Calculated properties

Compound, Symmetry, System, Theory, Remark, Result
thenardite (sodium sulfate), -, +3% isotropic strain within the (001) plane, DFT (PBEsol), -, total energy per atom referenced to zero strain 5.024 meV/atom; mean in-plane normal stress in the tension-positive convention 2.117 GPa
B1 silver chloride, -, uniaxially strained by -1.5% along [001], GFN1-xTB (tight binding), -, total energy per atom referenced to zero strain 1.269 meV/atom; stress along the uniaxial loading direction (positive for tension) -1.260 GPa
monoclinic ordered Mg0.2Zn0.8O, C2/m, uniaxially strained by +1.5% along [001], DFT (PBEsol), -, total energy per atom referenced to zero strain 1.635 meV/atom; stress along the uniaxial loading direction (positive for tension) 3.656 GPa
tetragonal ordered InAs0.5Sb0.5, P-4m2, +2% isotropic strain within the (001) plane, DFT (PBEsol), doubtful, total energy per atom referenced to zero strain 4.386 meV/atom
monoclinic ordered Ga0.75Al0.25As, Pm, -2% isotropic strain within the (001) plane, PET-MAD-S 1.6 (machine-learned potential), -, total energy per atom referenced to zero strain 9.408 meV/atom; mean in-plane normal stress in the tension-positive convention -3.414 GPa
cubic CsHgBr3, Pm-3m, uniaxially strained by -1% along [111], PET-MAD-S 1.6 (machine-learned potential), -, total energy per atom referenced to zero strain 0.336 meV/atom; stress along the uniaxial loading direction (positive for tension) -0.299 GPa
rhombohedral CoIrNi2Si8, R-3m, uniaxially strained by -1% along [0001], DFT (r2SCAN), doubtful: it includes the strain energy of another functional's geometry, total energy per atom referenced to zero strain 1.331 meV/atom
Li4SrSe2I2, P4/mmm, +4.5% shear strain between [001] and [100], WC, -, total energy per atom referenced to zero strain 1.272 meV/atom; σ_shear 0.328 GPa
monoclinic Ni3Sb2PCl, C2, uniaxially strained by -2% along [001], SevenNet-l3i5 (machine-learned potential), -, total energy per atom referenced to zero strain 1.510 meV/atom; stress along the uniaxial loading direction (positive for tension) -1.422 GPa
SnGe3Si2N8, Pm, "+3.6% biaxial strain in the (001) plane, other dimensions held", DFT (r2SCAN), -, total energy per atom referenced to zero strain 34.76 meV/atom; mean in-plane normal stress in the tension-positive convention 12.66 GPa
trigonal InGaAlSb3, P3m1, uniaxially strained by -1% along [1-100], DFT (PBE), -, total energy per atom referenced to zero strain 0.539 meV/atom; stress along the uniaxial loading direction (positive for tension) -0.587 GPa
tetragonal NbNO, I41md, uniaxially strained by +1% along [110], PET-OMat-S (machine-learned potential), -, total energy per atom referenced to zero strain 0.646 meV/atom; stress along the uniaxial loading direction (positive for tension) 1.528 GPa
tetragonal ordered Ga0.5Al0.5P, P-4m2, "uniaxially strained by +1.6% along [100], zero transverse strain", r2SCAN+D3(BJ), -, total energy per atom referenced to zero strain 2.701 meV/atom; stress along the uniaxial loading direction (positive for tension) 2.715 GPa
antiperovskite Fe3PdN, -, "+3% biaxial strain in (001), no Poisson relaxation", DFT (PBEsol), doubtful, total energy per atom referenced to zero strain 28.08 meV/atom
trigonal BeZnS2, P3m1, -3% isotropic strain within the (0001) plane, DFT (PBE), -, total energy per atom referenced to zero strain 17.55 meV/atom; mean in-plane normal stress in the tension-positive convention -5.553 GPa
cotunnite (PbCl2), Pnma, +1.6% uniaxial strain along [100], DFT (r2SCAN), -, total energy per atom referenced to zero strain 0.581 meV/atom; stress along the uniaxial loading direction (positive for tension) 0.436 GPa
Ga4TeSe2S, R3m, -2.25% uniaxial strain along [11-20], PET-MAD-S 1.6+D3(BJ) (machine-learned potential), -, total energy per atom referenced to zero strain 3.460 meV/atom; stress along the uniaxial loading direction (positive for tension) -2.044 GPa
tetragonal MnFePtNi5, P4/mmm, "-1.5% biaxial strain in (100), no Poisson relaxation", DFT (PBEsol), doubtful, total energy per atom referenced to zero strain 8.765 meV/atom
MnBi2Te4, -, "sheet, +1.5% biaxial strain in its plane", SevenNet-l3i5 (machine-learned potential), -, "total energy per atom referenced to zero strain 1.902 meV/atom; average in-plane stress σ_2D (+ tensile, − compressive) 0.868 N/m"
monoclinic ordered Al0.75In0.25N, Cm, uniaxially strained by -0.75% along [010], DFT (PBEsol), -, total energy per atom referenced to zero strain 0.567 meV/atom; stress along the uniaxial loading direction (positive for tension) -1.993 GPa
SrCaCd4Sb4, P-3m1, +1% biaxial strain in the (0001) plane, WC, doubtful: it includes the strain energy of another functional's geometry, total energy per atom referenced to zero strain 1.701 meV/atom
sinoite (disilicon dinitride oxide), -, +3% isotropic strain within the (001) plane, SevenNet-l3i5+D3(BJ) (machine-learned potential), -, total energy per atom referenced to zero strain 21.69 meV/atom; mean in-plane normal stress in the tension-positive convention 9.824 GPa
tetragonal ordered Hf0.5Zr0.5N, P4/mmm, +1% isotropic strain within the (001) plane, SevenNet-l3i5 (machine-learned potential), -, total energy per atom referenced to zero strain 3.962 meV/atom; mean in-plane normal stress in the tension-positive convention 5.195 GPa
PbSnO2, -, "sheet, +1% uniaxial strain in its plane, at right angles to a shortest lattice vector", MACE-MPA-0 (machine-learned potential), -, total energy per atom referenced to zero strain 0.134 meV/atom; uniaxial stress (tension positive) 0.104 N/m